First-principles data

Q: What does r2SCAN with HSE06 band edges give for Mg on Al's site in InAlN2 (Pna21) (remark: further charges may be stable)?
A: The zero phonon line (electron capture at charge 0) is 2.06 eV.

Q: What does r2SCAN+rVV10 with HSE06 band edges give for the Teᵢ defect in BaMgTe₂ (Pnma, orthorhombic) (remark: further charges may be stable)?
A: The zero phonon line (hole capture at charge -1) is 1.63 eV, the relaxation energy (hole capture at charge -1) is 0.68 eV, the mean phonon energy (hole capture at charge -1) is 17 meV, the lower bound on the Huang Rhys factor (hole capture at charge -1) is 40.7, the classical barrier to nonradiative capture (hole capture at charge -1) is 0.33 eV and the emission peak if radiative (hole capture at charge -1) is 0.95 eV.